{"compound": "CsBiF4", "space_group": "R-3m", "method": "SevenNet-l3i5 (machine-learned potential)", "bulk modulus B [GPa]": 44}
{"compound": "Ba2ZrSnO6", "space_group": "P4/mmm", "method": "PBE", "bulk modulus B [GPa]": 143}